Simulation summary

crystal, case, theory, remark, result
amorphous SiO2 with 1.4 free OH per nm², "etch step (*O)3SiF + HCl(g) → (*O)2SiClF + *OH (HCl breaking the Si-O back bond), at the Si that starts bonded to F at 1.58, O at 1.62, O at 1.64 and O at 1.66 Å, whose 1.66 Å bond breaks, 1.45 nm² cell", HSE06-D3(BJ)//r2SCAN+rVV10 with a CCSD(T) cluster correction, "not checked against measurements; one patch of a glass that a learned potential made; one site of one small amorphous model; the surface is metastable, as it has a lower form", reactant adsorption energy (negative if bound) -0.30 eV; product energy minus the sum of the isolated reactant energies -1.10 eV
adsorbate-free rutile-type TiO2(110), "etch step SOCl2(g) → Cl (on 1 Ti) + SOCl (on 1 O and 1 Ti) (SOCl2 breaking its S-Cl bond), 1.15 nm² cell", RPBE//r2SCAN+rVV10, not checked against measurements; sensitive to the slab's thickness, adsorption energy before reaction (negative if bound) 0.28 eV; reaction energy with the separated reactants as the zero of energy -0.41 eV
(NH2 + H)/Si(100)-(2×1) at one pair per dimer with all NH2 along the same edge of the row, "reaction N-H* + AlMe3 → N-AlMe2* + CH4 (first ligand exchange), 1.18 nm² cell", RPBE//r2SCAN+rVV10, not checked against measurements, reactant adsorption energy (negative if bound) -0.30 eV; E(separated products) − E(separated reactants) -0.81 eV; E(separated products) − E(separated reactants) at the best site found -1.48 eV; relative energy of the adsorbed product state before desorption (separated reactants = 0) -0.68 eV; energy cost of releasing the product molecule from the surface into the gas phase -0.13 eV
"bare Ge(111), with adatoms and rest atoms (2×2)", "etch step NF3(g) → F (on 1 Ge) + NF2 (near the surface, with no covalent bond to it) (NF3 breaking its N-F bond), 1.66 nm² cell", rev-vdW-DF2//r2SCAN+rVV10, not checked against measurements, adsorption energy before reaction (negative if bound) -0.16 eV
fluorinated hexagonal wurtzite (P6_3mc) ZnO(10-10) with 11.9 F/nm², "ligand transfer F* + GaCl3 → Cl* + GaFCl2, which hands Cl to a top Zn atom (originally bonded to 4 F and 1 O), 1.34 nm² cell", RPBE//r2SCAN+rVV10, "not checked against measurements; the surface is metastable, as it has a lower form", "adsorption energy before reaction (negative if bound) 0.72 eV; energy of the separated products relative to the separated reactants, in the most stable surface configuration found -0.04 eV"
"Si0.5Ge0.5(100)-(2×1), with one H on each dimer atom", "etch step (*Ge)2(*GeH)SiH + HF(g) → (*Ge)(*GeH)SiHF + *GeH (HF breaking the Si-Ge back bond), at the Si that starts bonded to H at 1.49, Ge at 2.38, Ge at 2.39 and Ge at 2.45 Å, whose 2.39 Å bond breaks, 1.22 nm² cell", r2SCAN+rVV10, not checked against measurements; one random arrangement of the alloy, reactant adsorption energy (negative if bound) -0.24 eV; product energy minus the sum of the isolated reactant energies -0.48 eV
bare β-Si3N4(0001), "etch step CF3I(g) → CF2 (on 1 N) + F (on 1 Si) + I (on 1 Si) (CF3I breaking its C-I bond), 1.50 nm² cell", RPBE//r2SCAN+rVV10, "not checked against measurements; the surface is metastable, as it has a lower form", reactant adsorption energy (negative if bound) -0.42 eV; product energy minus the sum of the isolated reactant energies -3.53 eV
clean AlN(0001)-(2×2) with Al adatoms, "reaction C3H8(g) → CH(CH3)2* + H* (dissociative adsorption; CH(CH3)2 goes to the Al rest atom and H to the Al adatom) at an adatom and the nearest rest atom (bare Al and bare Al), 1.00 nm² cell", RPBE//r2SCAN+rVV10, not checked against measurements, "adsorption energy before reaction (negative if bound) 0.07 eV; reaction energy with the separated reactants as the zero of energy, to the product 0.51 eV; reaction energy relative to the separated reactants, product at the best site found -0.28 eV"
otherwise hydrogen-terminated 4H-SiC(000-1) surface with steps one bilayer high, "reaction SiH3CH3(g) → SiH2CH3* + H* (dissociative adsorption) at two neighbouring atoms of a step's edge (bare Si and bare Si), 2.62 nm² cell", r2SCAN+rVV10, not checked against measurements; a structure isn't fully relaxed; its electronic state is in doubt, "adsorption energy before reaction (negative if bound) -0.26 eV; reaction energy with the separated reactants as the zero of energy, to the product -2.91 eV"
bare Cu(111), "reaction SiH2Cl2 → SiH2Cl* + Cl* (dissociative adsorption), 0.88 nm² cell", rev-vdW-DF2//r2SCAN+rVV10, not checked against measurements, "adsorption energy before reaction (negative if bound) -0.36 eV; reaction energy with the separated reactants as the zero of energy, to the product -0.69 eV; reaction energy relative to the separated reactants, product at the best site found -0.80 eV"
bare (110) surface of In0.5Ga0.5As, "etch step HF(g) → F (on 1 In) + H (on 1 As) (HF splitting its H-F bond, starting over In and As), 1.46 nm² cell", r2SCAN+rVV10, not checked against measurements; the alloy is an ordered stand-in, "reactant adsorption energy (negative if bound) -0.63 eV; product energy minus the sum of the isolated reactant energies -0.54 eV; energy of the same dissociation (from the separated reactants to its lowest product found, which may be bonded otherwise than in the equation) -0.67 eV"
LaF3(0001), "ligand transfer F* + Hhfac → hfac* + HF, which hands hfac to a top La atom (originally bonded to 9 F), 1.33 nm² cell", r2SCAN+rVV10, not checked against measurements, "adsorption energy before reaction (negative if bound) -1.23 eV; E_rxn, isolated reactants to isolated products -0.36 eV; reaction energy with products still adsorbed, relative to the separated reactants -0.42 eV"
β-ZrF4(100), "ligand transfer F* + HCl → Cl* + HF, which hands Cl to a top Zr atom (originally bonded to 6 F), 1.54 nm² cell", ωB97M-V//r2SCAN+rVV10, not checked against measurements, "adsorption energy before reaction (negative if bound) -0.60 eV; E_rxn, isolated reactants to isolated products 0.27 eV; reaction energy with products still adsorbed, relative to the separated reactants -0.20 eV; reaction energy of the product desorption step 0.47 eV"
"GaAs(110), with one OH on each top Ga and one H on each top As", "etch step *Ga + *OH + HF(g) → *Ga-F + H2O(g) (HF turning OH into H2O), 1.35 nm² cell", RPBE//r2SCAN+rVV10, "not checked against measurements; the surface is metastable, as it has a lower form", "adsorption energy before reaction (negative if bound) -0.50 eV; E_rxn, isolated reactants to isolated products -0.45 eV; reaction energy with products still adsorbed, relative to the separated reactants -0.32 eV; reaction energy of the product desorption step -0.13 eV"